Calculated properties

crystal	symmetry	case	theory	remark	formation energy from the elements [eV per atom]
lithium silver thallium selenide LiAg2TlSe2	P-3m1	-	PBEsol	-	-0.38
zirconium molybdenum nitride Zr4MoN5	R-3m	-	PET-OMat-S (machine-learned potential)	-	-1.49
F2MnS6	C2/m	ferromagnetic order	rev-vdW-DF2	-	-0.71
strontium lead hafnium oxide SrPbHf2O6	P4/mmm	-	MS2	-	-3.10
Br6ITl	P-1	-	WC	doubtful: it includes the strain energy of another functional's geometry	-0.41
magnesium oxide MgO10	P4/mmm	-	vdW-DF-C09	-	-0.38
YSc4Mn5 intermetallic	P4/mmm	-	PET-OMat-S (machine-learned potential)	-	0.10
rubidium bismuth sulfide RbBiS2	R3m	-	PET-OMat-S (machine-learned potential)	-	-0.76
TaW6Ti intermetallic	P4/mmm	-	vdW-DF3-opt1	-	-0.10
niobium antimonide Nb5Sb	Cmmm	-	HSE06	-	-0.22
ZrNi7 intermetallic	P-6m2	-	r²SCAN	-	-0.10
Ba4Ga6O12S	I-43m	-	PBEsol	-	-2.27
Ag4Cd4Bi	I4/mmm	-	WC	doubtful: it includes the strain energy of another functional's geometry	0.01
strontium tantalum hafnium oxide Sr3Ta2HfO9	P-3m1	-	TM	-	-3.12
F6GeLi2	P321	-	r²SCAN	-	-2.96
hafnium niobium platinum sulfide HfNbPt2S8	P2/m	-	rev-vdW-DF2	-	-0.85
Ta3TiMn8Al4 intermetallic	Pm-3m	-	rMS-RPBEl	doubtful: it includes the strain energy of another functional's geometry	-0.29
samarium aluminum hydride SmAlH6	R-3m	-	PET-OMat-S (machine-learned potential)	-	-0.31
Y5NiSe4	I4/m	-	LDA	doubtful: it includes the strain energy of another functional's geometry	-1.58
rubidium lead rhodium fluoride RbPbRhF6	F-43m	-	WC	-	-2.01
titanium hafnium niobium oxide TiHf2NbO8	Cm	-	LDA	doubtful: it includes the strain energy of another functional's geometry	-3.46
WMn4Al intermetallic	F-43m	-	vdW-DF-cx	-	-0.14
Co2NiCu2Al5 intermetallic	Cm	-	HSE06	-	-0.28
HfNbSe2Te2	P3m1	-	LDA	doubtful: it includes the strain energy of another functional's geometry	-0.81